Simulation summary

Crystal	Symmetry	measured	Method	Formation energy [eV per atom]
LaPd₅	Cmmm	-	DFT-r2SCAN	-0.53
alpha-titanium nitride bromide	-	-	DFT (LDA)	-1.58
MgMoO4	Cmcm	MgMoO4 (C2/m): formation enthalpy = -1400.8 kJ/mol (298 K)	DFT-r2SCAN	-2.48
SrLa₃SnSe₃	Pm-3m	-	r2SCAN+rVV10	-1.98